Calculated properties

[HISS] low-density amorphous InGaZnO4 (4.75 g/cm³) with an O vacancy, EF − E_CBM = 0, Δμ = 0 with respect to ½O2 (remark: a learned potential made the glass; not checked against measurements): SD of E_form over sites (charge state +2) = 0.71 eV, SD of E_form over sites (charge state 0) = 0.57 eV